1. 4H-carborundum, argon hopping between interstitial positions, path: the lowest for long-range travel within one plane, charge 0: r2SCAN (remark: not checked against measurements) migration barrier at a hydrostatic volumetric strain of -1.5% 2.317 eV, migration barrier at a hydrostatic volumetric strain of +1.5% 2.212 eV, activation energy for migration under -2% biaxial strain in the (001) plane 2.576 eV, migration energy at -1% strain under uniaxial stress along [100], most favorable orientation 2.293 eV